| compound | symmetry | case | method | remark | atomic volume [Å³ per atom] |
|---|---|---|---|---|---|
| InCdBiBr2Cl4 | No. 5 | - | DFT-PBEsol | - | 32 |
| MgHgTe2 | No. 31 | at 4 GPa | DFT-r2SCAN | doubtful: two programs disagree under PBEsol | 32 |